Ti2CoAu (P4/mmm) by r²SCAN => volume 15 Å³/atom
TiCo (Pm-3m), -1.2% uniaxial strain along [111] by GGA-PBEsol => lattice constant a 2.932 Å, density 7.037 g/cm³, mean distance to the nearest neighbour 2.512 Å, shortest distance from Ti to its first shell of neighbours 2.512 Å, longest distance from Ti to its first shell of neighbours 2.548 Å, mean transverse strain 0.413 % [measured: unstrained TiCo (CsCl type, Pm-3m): a = 2.995 Å]
CoNiAs (Pnma) by TPSS (remark: doubtful: it includes the strain energy of another functional's geometry) => formation energy -0.2 eV/atom
Ca4AsSe2Cl (I4/mmm) by TPSS => volume 26 Å³/atom